First-principles data

HISS run on V_O + H near the interface of a-Al2O3 on a-InGaZnO4, z = 2.0 Å into amorphous Al2O3, with z = 0 at interface 1 (remark: one site in one model; shallow levels aren't counted; the passivant doesn't stay bonded at the defect; includes a wider rearrangement of the stack; its depth differs with its charge) finished: equilibrium charge state over the entire bandgap of amorphous InGaZnO4 = 3 e
hybrid DFT (HSE06) run on near-interface C_O in a-SiO2/a-InGaZnO4 (model 2), z = 2.0 Å into amorphous InGaZnO4, with z = 0 at interface 1 (remark: one site in one model; shallow levels aren't counted; includes a wider rearrangement of the stack) finished: equilibrium charge state over the entire bandgap of amorphous InGaZnO4 = 4 e